Computed values

- a shorted capacitor of polar (Pca21) HfO2 (001) between Ti-ended TiN(111) electrodes, 8 cation planes thick, rock-salt TiN strained to fit the film, abrupt single-domain model, polarization counted from cubic fluorite, with 1/2 O removed and 1/2 N added for each outermost cation at its top interface: PBEsol with a finer k-mesh on r2SCAN+rVV10 geometries (remark: not checked against measurements) energy difference between the polarities (polarized up minus down) -0.11 J/m²